TiMoN2 (P4/mmm) by revTPSS -> DOS near EF (about ±0.2 eV) 0.580 states/eV per atom, mean Fermi velocity ⟨vF⟩ 5.272 10⁵ m/s
TiPdSi2 (Pmmm) by revPBE -> DOS near EF (about ±0.2 eV) 0.471 states/eV per atom, mean Fermi velocity ⟨vF⟩ 4.544 10⁵ m/s